First-principles data

When P on O's site in bixbyite In2O3 in Ia-3 (charge +3, P relaxed off the site, like an interstitial beside a vacancy, no free-carrier scattering, 1e20 defects/cm³) is calculated with HSE06 (partly with r2SCAN force constants) + T-matrix and Boltzmann transport (remark: the same calculation in r2SCAN missed its lab check on dopants that give free carriers; the defect's scattering is probably a little low), the mode-averaged phonon-defect scattering rate at 0.5 THz with only the interatomic force constants (IFCs) perturbed is 0.30 ns⁻¹, the mode-averaged phonon-defect scattering rate at 1 THz with only the interatomic force constants (IFCs) perturbed is 5.8 ns⁻¹, the mode-averaged phonon-defect scattering rate at 1.5 THz with only the interatomic force constants (IFCs) perturbed is 50 ns⁻¹, the mode-averaged phonon-defect scattering rate at 2 THz with only the interatomic force constants (IFCs) perturbed is 200 ns⁻¹, the mode-averaged phonon-defect scattering rate at 3 THz with only the interatomic force constants (IFCs) perturbed is 180 ns⁻¹ and the mode-averaged phonon-defect scattering rate at 4 THz with only the interatomic force constants (IFCs) perturbed is 170 ns⁻¹.
When Gd_In in rhombohedral ZnInGaO4 in R3m (ordered model, charge q = 0, n_def = 1×10²⁰ cm⁻³) is calculated with r2SCAN + T-matrix and Boltzmann transport (remark: this method missed its lab check; the real, disordered material conducts heat much less well), the mode-averaged phonon-defect scattering rate at 0.5 THz with only the interatomic force constants (IFCs) perturbed is 0.0022 ns⁻¹, the mode-averaged phonon-defect scattering rate at 1 THz with only the interatomic force constants (IFCs) perturbed is 0.035 ns⁻¹, the mode-averaged phonon-defect scattering rate at 1.5 THz with only the interatomic force constants (IFCs) perturbed is 0.18 ns⁻¹, the mode-averaged phonon-defect scattering rate at 2 THz with only the interatomic force constants (IFCs) perturbed is 0.89 ns⁻¹, the mode-averaged phonon-defect scattering rate at 3 THz with only the interatomic force constants (IFCs) perturbed is 17 ns⁻¹ and the mode-averaged phonon-defect scattering rate at 4 THz with only the interatomic force constants (IFCs) perturbed is 20 ns⁻¹.
When Cl_i in cubic BP (1×10²⁰ cm⁻³ of defects in the +1 charge state, neglecting phonon-carrier scattering) is calculated with HSE06 (partly with r2SCAN force constants) + T-matrix and Boltzmann transport (remark: the same calculation in r2SCAN missed its lab check on dopants that give free carriers; from a small supercell, whose images affect the defect strongly), the mode-averaged phonon-defect scattering rate at 1.5 THz with only the interatomic force constants (IFCs) perturbed is 0.027 ns⁻¹, the mode-averaged phonon-defect scattering rate at 2 THz with only the interatomic force constants (IFCs) perturbed is 0.088 ns⁻¹, the mode-averaged phonon-defect scattering rate at 3 THz with only the interatomic force constants (IFCs) perturbed is 0.52 ns⁻¹, the mode-averaged phonon-defect scattering rate at 4 THz with only the interatomic force constants (IFCs) perturbed is 2.3 ns⁻¹, the mode-averaged phonon-defect scattering rate at 6 THz with only the interatomic force constants (IFCs) perturbed is 75 ns⁻¹ and the mode-averaged phonon-defect scattering rate at 8 THz with only the interatomic force constants (IFCs) perturbed is 91 ns⁻¹.
We ran r2SCAN + T-matrix and Boltzmann transport on Mn_Ga in beta-Ga2O3 in C2/m (octahedral Ga site, neutral charge state with 4 unpaired electrons, defect concentration 1×10²⁰ cm⁻³) (remark: this method missed its lab check; leaves out scattering by the defect's spin or reorientation) and found that its mode-averaged phonon-defect scattering rate at 1.5 THz with only the interatomic force constants (IFCs) perturbed is 3.4 ns⁻¹, its mode-averaged phonon-defect scattering rate at 2 THz with only the interatomic force constants (IFCs) perturbed is 14 ns⁻¹, its mode-averaged phonon-defect scattering rate at 3 THz with only the interatomic force constants (IFCs) perturbed is 29 ns⁻¹, its mode-averaged phonon-defect scattering rate at 4 THz with only the interatomic force constants (IFCs) perturbed is 21 ns⁻¹ and its mode-averaged phonon-defect scattering rate at 6 THz with only the interatomic force constants (IFCs) perturbed is 17 ns⁻¹.
We ran HSE06 (partly with r2SCAN force constants) + T-matrix and Boltzmann transport on K_Si in c-Si (uncharged, unpaired electrons: 1, K shifted off its ideal site, 1E20 defects per cm³) (remark: the same calculation in r2SCAN missed its lab check; leaves out scattering by the defect's spin or reorientation; from a small supercell, whose images affect the defect strongly; rough, as an atom is too loosely held to be harmonic) and found that its mode-averaged phonon-defect scattering rate at 1 THz with only the interatomic force constants (IFCs) perturbed is 0.74 ns⁻¹, its mode-averaged phonon-defect scattering rate at 1.5 THz with only the interatomic force constants (IFCs) perturbed is 63 ns⁻¹, its mode-averaged phonon-defect scattering rate at 2 THz with only the interatomic force constants (IFCs) perturbed is 36 ns⁻¹, its mode-averaged phonon-defect scattering rate at 3 THz with only the interatomic force constants (IFCs) perturbed is 130 ns⁻¹, its mode-averaged phonon-defect scattering rate at 4 THz with only the interatomic force constants (IFCs) perturbed is 190 ns⁻¹ and its mode-averaged phonon-defect scattering rate at 6 THz with only the interatomic force constants (IFCs) perturbed is 190 ns⁻¹.
When Pd_Al in wurtzite AlN in P6_3mc (1×10²⁰ cm⁻³ of defects in the -3 charge state, neglecting phonon-carrier scattering) is calculated with PBEsol (partly with r2SCAN force constants) + T-matrix and Boltzmann transport (remark: the same calculation in r2SCAN missed its lab check on dopants that give free carriers; the defect's scattering is probably a little low; from a small supercell, whose images affect the defect strongly; rough, as an atom is too loosely held to be harmonic), the mode-averaged phonon-defect scattering rate at 2 THz with only the interatomic force constants (IFCs) perturbed is 2.8 ns⁻¹, the mode-averaged phonon-defect scattering rate at 3 THz with only the interatomic force constants (IFCs) perturbed is 7.3 ns⁻¹, the mode-averaged phonon-defect scattering rate at 4 THz with only the interatomic force constants (IFCs) perturbed is 23 ns⁻¹, the mode-averaged phonon-defect scattering rate at 6 THz with only the interatomic force constants (IFCs) perturbed is 240 ns⁻¹, the mode-averaged phonon-defect scattering rate at 8 THz with only the interatomic force constants (IFCs) perturbed is 190 ns⁻¹ and the mode-averaged phonon-defect scattering rate at 12 THz with only the interatomic force constants (IFCs) perturbed is 160 ns⁻¹.